Computed values

At the B1WC level, Rb2TiBr6 in I4/m shows a theoretical smallest valence-to-conduction band gap at the same k-point of 2.634 eV.
At the PBEsol0 level, LaTaO4 in I41/amd shows a theoretical smallest valence-to-conduction band gap at the same k-point of 6.777 eV.
At the DD-PBE0 level, Na2InBiI6 in R3 shows a theoretical smallest valence-to-conduction band gap at the same k-point of 2.671 eV.
According to RS-DDH, SrZrP2O8 in C2/m has a theoretical smallest valence-to-conduction band gap at the same k-point of 7.559 eV.
At the DD-RSH-CAM level, AlBN2 in Pmn21 shows a theoretical smallest valence-to-conduction band gap at the same k-point of 6.832 eV.
According to HSE06+D3(BJ), TiZr2Se3S3 in P1 has a theoretical smallest valence-to-conduction band gap at the same k-point of 1.352 eV and a hole eff. mass (directional harmonic avg.) of 0.394 mₑ.
According to DD-RSH-CAM, Be2SnGeP4 in I-4 (-1.5% biaxial strain in the (001) plane) has a theoretical smallest valence-to-conduction band gap at the same k-point of 1.824 eV.
According to HISS, Ba2ZnTe2F2 in P-4m2 (sheared by +3.38% between the [001] and [100] axes) has a theoretical smallest valence-to-conduction band gap at the same k-point of 2.700 eV.
According to HSE, NaTl3Br4 in Cmmm (uniaxial strain ε = +3% along [010]) has a theoretical smallest valence-to-conduction band gap at the same k-point of 2.837 eV.
At the HSE level, ordered Ge0.25Si0.75O2 in C2/m (at the lattice parameters of SnSi3O8) shows a theoretical smallest valence-to-conduction band gap at the same k-point of 4.850 eV.
According to r²SCAN, triclinic CaGe2O5 (+2% (100) biaxial strain, out-of-plane dimension fixed) has a theoretical smallest valence-to-conduction band gap at the same k-point of 3.067 eV.
At the r²SCAN0 level, InAl3P2Sb2 in R3m shows a theoretical smallest valence-to-conduction band gap at the same k-point of 2.098 eV.